r2SCAN-D4//ωB97X-D3(BJ) predicts that the gas-phase dissociation MgH(iPr) → Mg(iPr) + H (remark: not checked against measurements) has a bond dissociation energy at 0 K of 2.74 eV.

DD-r2SCAN predicts that P on C's site next to P on Si's site in 4H-SiC in P63mc (in its lowest form at each charge) (remark: not checked against measurements) has a relaxation volume (charge 0) of 11.0 Å³, a slope of the formation energy with tensile biaxial strain in the (001) plane (charge 0) of -308 meV/%, a slope of the formation energy with tensile strain under uniaxial stress along [100] (charge 0, minimum over orientations) of -142 meV/% and a slope of the formation energy with tensile strain under uniaxial stress along [100] (charge 0, maximum over orientations) of -85 meV/%.

CCSD(T)//PBE0-D3(BJ) gives the gas-phase reaction Rh(Me-amd)(cod) → Rh(Me-amd) + cod (Me-amd: N,N'-dimethylacetamidinato, cod: 1,5-cyclooctadiene) (remark: not checked against measurements; a ground state's spin is unsure) a bond dissociation enthalpy at 298 K of 395.4 kJ/mol.

PBEsol predicts that the band of the antisymmetric C-H stretch of CH3 bonded to N (the lower in wavenumber of 2 such; 2 modes per cell) at the reacting site after the step SiMe3(NMe2) → SiMe3* + NMe2* on clean p(2×2)-reconstructed Si(100) surface with asymmetric dimers (A_cell = 1.2 nm²) (remark: the product may have lower forms) has a mean length of the stretching bonds of 1.111 Å.

B2GP-PLYP-D3(BJ)//ωB97X-D3(BJ) gives the gas-phase ion-pair formation e⁻ + Nb(NtBu)F3 → Nb(NtBu)F2⁺ + F⁻ + e⁻ (remark: not checked against measurements) a thermochemical threshold energy at 0 K of 10.37 eV.

RPBE//rev-vdW-DF2 predicts that CH₃CH₂OH(ads) → CH₃CHOH(ads) + H(ads) on Rh(111) at a Cl precoverage of 6.0 nm⁻² (lateral cell area: 1.01 nm²) (remark: not checked against measurements) has a reaction energy (each species adsorbed separately) of 0.70 eV.

PBEsol gives (Ca, Mo)-codoped t-ZrO₂ (P42/nmc) with dopants on 3.12% and 3.12% of cation sites, respectively (fully relaxed, single Zr₃₀CaMoO₆₄ SQS) (remark: not checked against measurements) a mean optical permittivity of 5.59.

rev-vdW-DF2 on r2SCAN+rVV10 geometries gives the reaction Si-O + H2O → Si-OH + H-O of one molecule with one Si-O bond in amorphous-phase ZrSiO₄ (lowest among the bonds of this kind examined) (remark: barely checked against measurements; a learned potential made the glass; probably about 0.2 eV too low, to judge by coupled cluster on molecules; the search is unsure in glasses with a metal) a transition-state energy (relative to the free gas and the empty glass) of 0.08 eV.

LDA gives w-Al₀.₆₇Sc₀.₃₃N:Y with Y at 16.7% of cation sites (film orientation (0001), +2% biaxial strain, Al₂₄Sc₁₆Y₈N₄₈ simulation cell, one quasi-random structure) (remark: the same calculation in r2SCAN+rVV10 missed its lab check) an optical permittivity perpendicular to c of 5.97 and an optical permittivity along c of 6.40.

ωB97M-V//ωB97X-D3(BJ) predicts that the gas-phase dissociation Rh(acac)(cod)⁺ → Rh(cod)⁺ + acac (acac: acetylacetonato, cod: 1,5-cyclooctadiene) (remark: not checked against measurements) has a dissociation energy at 0 K of 3.41 eV.

r2SCAN predicts that an In atom (neighbours O at 2.07, 2.09, 2.19, 2.27 and 2.32 Å; nearest metal Ga at 2.97 Å; 2.39 Å from the defect) at an O vacancy holding one H (charge 0; as H on metal; the missing O was bonded to 3 In and 1 Zn; nearest metals In at 1.8 Å, Zn at 2.1 Å, In at 2.2 Å, In at 2.4 Å and Ga at 3.3 Å) in amorphous In-Ga-Zn oxide (In:Ga:Zn = 2:1:1) (remark: not checked against measurements; a learned potential made the glass; it may ionize in a larger cell; this method's Ga and In couplings were 30 to 70% too small in two measured radicals; the isotropic part lacks core polarization; this form is never the stable one in HSE06) has an isotropic ¹¹⁵In hyperfine coupling of 1932 MHz, a principal ¹¹⁵In hyperfine value (smallest in size) of 1876 MHz, a principal ¹¹⁵In hyperfine value (middle in size) of 1880 MHz and a principal ¹¹⁵In hyperfine value (largest in size) of 2039 MHz.

rev-vdW-DF2 gives the reaction Sc(Me-amd)* + H* → Sc* + HMe-amd* on Al/Sc-terminated Al3Sc(111) (HMe-amd: N,N'-dimethylacetamidine, Me-amd: N,N'-dimethylacetamidinate) (remark: the saddle is only one stage's, and another may be higher; the barrier may be too low, as DFT didn't follow the whole path; DFT didn't follow the whole path) a Sc-N distance in the transition state (breaking bond) of 3.25 Å, a N-H distance in the transition state (forming bond) of 1.07 Å, a magnitude of the transition state's imaginary frequency (rigid slab) of 18 cm-1, a net Bader charge on the adsorbate in the transition state of 0.44 e and a zero-point correction to the forward barrier of 0.14 eV.